{"compound": "Ga-Zn-O in the amorphous phase (Ga:Zn at. ratio 5:1)", "system": "Ga atom (bonded to 4 O; 2.31 Å from the defect) at an O vacancy (charge +2; the missing O was bonded to 3 Ga; nearest metals Ga at 1.9 Å, Ga at 2.2 Å, Ga at 2.3 Å, Ga at 3.0 Å and Ga at 3.5 Å)", "method": "HSE06 on r²SCAN geometries", "remark": "such values missed their lab check; a learned potential made the glass", "⁷¹Ga QCC (C_Q) [MHz]": 10.5}
{"compound": "amorphous In-Ga-Zn oxide (In:Ga:Zn = 2:3:1)", "system": "Ga atom (bonded to 4 O at 1.80 to 1.91 Å) (the higher in coupling of 2 such), defect-free, quenched sample 4", "method": "HSE06 on r²SCAN geometries", "remark": "such values missed their lab check; a learned potential made the glass", "⁷¹Ga QCC (C_Q) [MHz]": -12.3}
{"compound": "In-Ga-O in the amorphous phase (In:Ga at. ratio 1:5)", "system": "Ga atom (neighbours O at 1.76, 1.83 and 1.92 Å; H at 1.67 Å; nearest metal Ga at 3.07 Å; 1.67 Å from the defect) at an O vacancy holding one H (charge +1; as H on metal; the missing O was bonded to 1 In and 2 Ga; nearest metals Ga at 1.6 Å, Ga at 2.0 Å, In at 2.5 Å, Ga at 3.3 Å and Ga at 3.6 Å)", "method": "r2SCAN meta-GGA", "remark": "such values missed their lab check; a learned potential made the glass", "⁷¹Ga QCC (C_Q) [MHz]": -20.4, "electric field gradient asymmetry parameter": 0.49}
{"compound": "amorphous 1:4:1 indium-gallium-zinc oxide", "system": "Ga atom (bonded to 4 O at 1.78 to 1.94 Å), quenched sample no. 6, free of defects", "method": "r2SCAN meta-GGA", "remark": "such values missed their lab check; a learned potential made the glass", "⁷¹Ga QCC (C_Q) [MHz]": 24.1, "electric field gradient asymmetry parameter": 0.43}
{"compound": "Ga-Zn-O in the amorphous phase (Ga:Zn at. ratio 2:1)", "system": "Ga atom (bonded to 4 O; 3.41 Å from the defect) at an O vacancy (charge +2; the missing O was bonded to 2 Ga and 1 Zn; nearest metals Ga at 1.8 Å, Zn at 2.3 Å, Ga at 2.4 Å, Ga at 3.1 Å and Ga at 3.1 Å)", "method": "HSE06 on r²SCAN geometries", "remark": "such values missed their lab check; a learned potential made the glass", "⁷¹Ga QCC (C_Q) [MHz]": -22.0}
{"compound": "amorphous Ga2O3", "system": "Ga atom (bonded to 4 O; 3.77 Å from the defect) at an O vacancy (charge +2; the missing O was bonded to 2 Ga; nearest metals Ga at 2.5 Å, Ga at 2.9 Å, Ga at 3.2 Å, Ga at 3.4 Å and Ga at 3.6 Å)", "method": "LAK on r²SCAN geometries", "remark": "such values missed their lab check; a learned potential made the glass; includes a lasting rearrangement of the glass", "⁷¹Ga QCC (C_Q) [MHz]": -18.0}
{"compound": "amorphous In-Ga-Zn oxide (In:Ga:Zn = 3:1:1)", "system": "Ga atom (bonded to 4 O; 2.73 Å from the defect) at interstitial H (charge +1; as a hydroxyl; nearest metals In at 2.6 Å, In at 2.6 Å, In at 2.6 Å, Ga at 2.7 Å and In at 2.8 Å)", "method": "r2SCAN meta-GGA", "remark": "such values missed their lab check; a learned potential made the glass; includes a lasting rearrangement of the glass", "⁷¹Ga QCC (C_Q) [MHz]": 24.5, "electric field gradient asymmetry parameter": 0.23}
{"compound": "amorphous 1:2:1 indium-gallium-zinc oxide", "system": "Ga atom (bonded to 5 O; 3.84 Å from the defect) at an O vacancy (charge +2; the missing O was bonded to 1 In and 2 Ga; nearest metals Ga at 2.1 Å, Ga at 2.3 Å, In at 3.2 Å, In at 3.4 Å and Ga at 3.5 Å)", "method": "LAK on r²SCAN geometries", "remark": "such values missed their lab check; a learned potential made the glass; the structure isn't a minimum in HSE06; includes a lasting rearrangement of the glass", "⁷¹Ga QCC (C_Q) [MHz]": -18.0}
{"compound": "Ga-Zn-O in the amorphous phase (Ga:Zn at. ratio 1:1)", "system": "Ga atom (neighbours O at 1.82, 1.84, 1.85 and 1.86 Å; nearest metal Ga at 2.80 Å; 2.42 Å from the defect) at interstitial H (charge +1; as a hydroxyl; nearest metals Ga at 2.4 Å, Zn at 2.6 Å, Ga at 2.7 Å, Zn at 2.9 Å and Ga at 3.1 Å)", "method": "LAK on r²SCAN geometries", "remark": "such values missed their lab check; a learned potential made the glass", "⁷¹Ga QCC (C_Q) [MHz]": -9.5, "electric field gradient asymmetry parameter": 0.45}
{"compound": "In-Ga-O in the amorphous phase (In:Ga at. ratio 1:2)", "system": "Ga atom (bonded to 4 O; 3.56 Å from the defect) at an O vacancy (charge +2; the missing O was bonded to 3 In and 1 Ga; nearest metals In at 2.3 Å, In at 2.3 Å, Ga at 2.5 Å, In at 2.9 Å and Ga at 3.6 Å)", "method": "LAK on r²SCAN geometries", "remark": "such values missed their lab check; a learned potential made the glass; includes a lasting rearrangement of the glass", "⁷¹Ga QCC (C_Q) [MHz]": -21.3}
{"compound": "amorphous 1:1:4 indium-gallium-zinc oxide", "system": "Ga atom (bonded to 4 O; 2.94 Å from the defect) at an O vacancy (charge +2; the missing O was bonded to 1 Ga and 2 Zn; nearest metals Zn at 2.1 Å, Zn at 2.3 Å, Ga at 2.9 Å, Zn at 3.1 Å and Zn at 3.2 Å)", "method": "HSE06 on r²SCAN geometries", "remark": "such values missed their lab check; a learned potential made the glass", "⁷¹Ga QCC (C_Q) [MHz]": 29.2}
{"compound": "amorphous In-Ga-Zn oxide (In:Ga:Zn = 3:2:1)", "system": "Ga atom (bonded to 4 O at 1.81 to 1.87 Å) (the lower in coupling of 2 such), defect-free, quenched sample 5", "method": "r2SCAN meta-GGA", "remark": "such values missed their lab check; a learned potential made the glass", "⁷¹Ga QCC (C_Q) [MHz]": 6.7, "electric field gradient asymmetry parameter": 0.79}